Calculated properties

zirconium nickel silicide (ZrNi2Si2) (I4/mmm), (100) face, d_slab = 7.5 Å
functional: r2SCAN+rVV10
DOS within ~0.2 eV of EF: 0.799 states/eV per atom

La-Ir-Al compound LaIrAl (Pnma), (010) face, d_slab = 6.4 Å
functional: HSE06
DOS within ~0.2 eV of EF: 0.361 states/eV per atom

tantalum tungsten carbide (Ta3W2C5) (Immm), (010) face, d_slab = 8.8 Å
functional: PBEsol
DOS within ~0.2 eV of EF: 0.419 states/eV per atom

Ni-Ag-Zn compound NiAg2Zn5 (I4/mmm), (100) face, d_slab = 6.0 Å
functional: HSE06
remark: doubtful
DOS within ~0.2 eV of EF: 0.309 states/eV per atom

Fe-Pd compound Fe3Pd5 (P4/mmm), (110) face, d_slab = 7.6 Å
functional: HSE06
DOS within ~0.2 eV of EF: 0.334 states/eV per atom
spin polarisation in the vicinity of the Fermi level: -36.83 %
largest on-site spin moment: 3.539 Bohr magnetons

Pd-Au-Sn compound Pd4Au3Sn2 (C2/m), (010) face, d_slab = 8.3 Å
functional: r²SCAN
remark: doubtful
DOS within ~0.2 eV of EF: 0.361 states/eV per atom

Li2IrCl6 (lithium hexachloroiridate(IV)) (R-3), atomically thin sheet, 2L
functional: vdW-DF
DOS within ~0.2 eV of EF: 0.855 states/eV per atom

V-Ru-Ga compound V3Ru3Ga2 (R3m), (11-20) face, d_slab = 6.3 Å
functional: r²SCAN
DOS within ~0.2 eV of EF: 0.806 states/eV per atom

Ag-Ga-Al compound AgGa3Al (P6_3mc), (10-10) face, d_slab = 10.2 Å
functional: SG4
remark: doubtful
DOS within ~0.2 eV of EF: 0.347 states/eV per atom

barium nickel silicide (BaNi2Si) (P6_3/mmc), (10-10) face, d_slab = 13.9 Å
functional: r2SCAN+rVV10
DOS within ~0.2 eV of EF: 0.711 states/eV per atom

TaMoS3Se (Cm), atomically thin sheet, 3L
functional: LDA
DOS within ~0.2 eV of EF: 0.500 states/eV per atom

(010) VWAsP surface (Pmn2_1), d_slab = 17.1 Å
functional: LDA
DOS within ~0.2 eV of EF: 0.592 states/eV per atom

yttrium gold silicide (YAuSi) (Pnma), (001) face, d_slab = 11.6 Å
functional: PBEsol
DOS within ~0.2 eV of EF: 0.613 states/eV per atom

Ni8Sn2Sb (Immm), (001) surface, 16.4 Å film
functional: r2SCAN+rVV10
DOS within ~0.2 eV of EF: 0.737 states/eV per atom

lanthanum rhodium silicide (LaRhSi) (P2_13), (001) face, d_slab = 9.5 Å
functional: HSE12s+SOC
DOS within ~0.2 eV of EF: 0.612 states/eV per atom

La-Bi compound La3Bi7, (010)-oriented film, t ≈ 13 Å, outermost Bi atoms replaced with Sb
functional: HSE06
DOS within ~0.2 eV of EF: 0.408 states/eV per atom

In2AsSb (P4/nmm), (100) surface, 11.3 Å film
functional: mBEEF
DOS within ~0.2 eV of EF: 0.414 states/eV per atom

Sr-Ca compound Sr2Ca (I4/mmm), (110) face, d_slab = 11.6 Å
functional: r²SCAN
DOS within ~0.2 eV of EF: 1.247 states/eV per atom

titanium nickel phosphide (Ti4Ni2P3) (Amm2)
functional: PBEsol
DOS within ~0.2 eV of EF: 0.537 states/eV per atom
shear modulus (VRH average): 111.0 GPa
VRH Young's modulus: 279.7 GPa
Poisson's ratio (Hill): 0.260
aggregate compressional wave velocity VP: 7.689 km s⁻¹
transverse acoustic velocity vT in polycrystalline form: 4.381 km s⁻¹

AlB2-type CrB2 (P6/mmm), (10-11) surface, 9.6 Å film
functional: PBEsol
DOS within ~0.2 eV of EF: 0.482 states/eV per atom
largest on-site spin moment: 0.000 Bohr magnetons

zirconium titanium silicide (ZrTiSi) (P4/nmm)
functional: HSE06
DOS within ~0.2 eV of EF: 0.552 states/eV per atom

RuGeSi (P4/nmm)
functional: r2SCAN-L
DOS within ~0.2 eV of EF: 0.293 states/eV per atom

yttrium gold silicide (Y2AuSi2) (P4/mbm)
functional: LDA
DOS within ~0.2 eV of EF: 0.562 states/eV per atom

Ru-Pt compound RuPt8 (I4/mmm)
functional: vdW-DF-cx
DOS within ~0.2 eV of EF: 1.846 states/eV per atom